Computed values

| Formula | Symmetry | Method | Remark | Magnetic moment per atom [μ_B/atom] |
|---|---|---|---|---|
| wurtzite BP | P63mc | r2SCAN | - | 0.0 |
| calcium cobalt arsenide (CaCo$_5$As$_3$) | #63 | r2SCAN | - | 0.0 |
| Ge3Si | P-4m2 | r2SCAN | - | 0.0 |
| RbYO2 | R-3m | r2SCAN | - | 0.0 |
| Ho4AlSe2 | Cmcm | r2SCAN+rVV10 | 4f moments left out | 0.0 |
| ordered Mg$_{0.5}$Cd$_{0.5}$Se | #115 | r2SCAN+rVV10 | - | 0.0 |
| LaLuSe2 | R-3m | r2SCAN | - | 0.0 |
| yttrium molybdenum oxide (YMoO$_3$) | #62 | r2SCAN | - | 0.0 |
| scheelite ZrGeO$_4$ | - | r2SCANh | - | 0.0 |
| zinc titanium fluoride (ZnTiF$_6$) | #225 | r2SCAN | - | 0.0 |
| monoclinic CuO | - | r2SCAN+U | - | 0.0 |
| orthorhombic PrVO$_3$ | - | r2SCAN | 4f moments left out | 0.0 |
| CoPt3O6 | Cmmm | HSE06 | the magnetic order is undecided | 0.0 |
| calcium lanthanum chromium oxide (CaLaCr$_2$O$_6$) | #31 | r2SCAN+rVV10 | - | 0.0 |
| manganese germanide (Mn$_3$Ge$_5$) | #118 | r2SCAN | - | 0.0 |
| zirconium tantalum carbide (ZrTaC$_2$) | #166 | r2SCAN | - | 0.0 |
| sodium zinc oxide (Na$_3$Zn$_2$O$_4$) | #58 | r2SCAN | the magnetic order is undecided | 0.1 |
| lanthanum iridium oxide (LaIrO$_5$) | #2 | r2SCAN | the magnetic order is undecided | 0.0 |
| Ag2MgSnSe4 | P-42m | r2SCAN | - | 0.0 |
| intermetallic Ru$_3$Pt | #187 | r2SCAN | - | 0.0 |
| strontium calcium oxide (SrCa$_2$O$_3$) | #164 | r2SCAN | - | 0.0 |
| yttrium silver mercury fluoride (YAgHg$_2$F$_8$) | #119 | r2SCAN | - | 0.0 |
| intermetallic Ni$_4$Rh | #139 | r2SCAN | - | 0.8 |
| intermetallic BaPd$_2$Sn | #59 | r2SCAN+rVV10 | - | 0.0 |